At the DFT (PBE) level, TiVO4 (titanium vanadium oxide) in Pmmm shows a cell parameter a of 2.910 angstrom, a lattice parameter b of 6.534 angstrom, a cell length c of 6.543 angstrom, a crystallographic density Dx of 4.346 g/cm^3, an avg. NN distance rNN of 1.940 angstrom and a minimum distance from Ti to its nearest neighbors of 1.937 angstrom.